Within DFT (PBEsol), a (110)-oriented surface of Mg-Y-Ag compound MgY₂Ag (space group P4/mmm, tetragonal) (film 7.8 angstroms in thickness) is found to have a density of states within about 0.2 eV of the Fermi energy of 1.303 states/eV per atom. Within HSE12s, a (101̄0)-oriented surface of Sr-La compound SrLa₂ (space group P3̄m1, trigonal) (film 9.8 angstroms in thickness) (remark: doubtful) is found to have a density of states within about 0.2 eV of the Fermi energy of 1.238 states/eV per atom. Within PBEsol+SOC, the (0001) surface of MnIr2Al4 (space group R-3m) (20.1 Å film) is found to have a density of states within about 0.2 eV of the Fermi energy of 0.421 states/eV per atom, a largest atomic spin magnetic moment of 3.056 μ_B and a largest orbital moment magnitude on any atom of 0.056 μ_B. A (001)-oriented surface of ZrMoGe (zirconium molybdenum germanide) (space group Pnma, orthorhombic) (film 12.4 angstroms in thickness) was studied in HSE12s, where its density of states within about 0.2 eV of the Fermi energy equals 0.506 states/eV per atom. A (110)-oriented surface of MnRhSb (manganese rhodium antimonide) (space group F4̄3m, cubic) (film 6.4 angstroms in thickness) was studied in DFT (PBEsol), where its density of states within about 0.2 eV of the Fermi energy equals 0.955 states/eV per atom and its largest atomic spin magnetic moment equals 3.852 μ_B. Within HSE12s, a (001)-oriented surface of Ni-Al compound NiAl₁₂ (space group Im3̄, cubic) (film 11.2 angstroms in thickness) (remark: doubtful) is found to have a density of states within about 0.2 eV of the Fermi energy of 0.344 states/eV per atom. Within hybrid DFT (HSE06), a (110)-oriented surface of La-Sc-Zn compound La₃ScZn₄ (space group P4/mmm, tetragonal) (film 4.9 angstroms in thickness) is found to have a density of states within about 0.2 eV of the Fermi energy of 0.748 states/eV per atom. A (001)-oriented surface of Mn-Fe-Ni compound MnFe₃Ni₂ (space group C2/m, monoclinic) (film 5.2 angstroms in thickness) was studied in BLYP+SOC, where its density of states within about 0.2 eV of the Fermi energy equals 0.988 states/eV per atom, its largest atomic spin magnetic moment equals 3.408 μ_B and its largest orbital moment magnitude on any atom equals 0.067 μ_B. The (010) surface of FeGeOS (space group P212121) (7.2 Å film) was studied in rev-vdW-DF2+U, where its density of states within about 0.2 eV of the Fermi energy equals 0.427 states/eV per atom, its spin polarization P close to the Fermi level equals 1.66 % and its largest atomic spin magnetic moment equals 3.315 μ_B. Pd2Au2AgCu2 (space group C2/m) was studied in DFT (r2SCAN), where its density of states within about 0.2 eV of the Fermi energy equals 0.278 states/eV per atom. A (100)-oriented surface of MgLaPdSi₂ (magnesium lanthanum palladium silicide) (space group I4̄m2, tetragonal) (film 10.4 angstroms in thickness) was studied in DFT (r2SCAN), where its density of states within about 0.2 eV of the Fermi energy equals 0.369 states/eV per atom. The (100) surface of Pd5In2Ge (space group Pbam) (8.4 Å film) was studied in hybrid DFT (HSE06), where its density of states within about 0.2 eV of the Fermi energy equals 0.304 states/eV per atom.